1. alpha-quartz silicon(IV) oxide (space group P3_221), B incorporated on the Si sublattice neighboring S incorporated on the O sublattice, charge 0, spin 1/2, about C1 symmetry, nucleus: O with 1 B at 1.37 Å and 1 Si at 1.60 Å, 2.96 Å from the atom with the most spin: r2SCAN on HSE06 geometries (remark: in a test radical the isotropic part was over 25% off the all-electron value) isotropic part of the ¹⁷O hyperfine tensor -5.31 MHz, ¹⁷O anisotropic hfi parameter (A∥ − a)/2 -4.69 MHz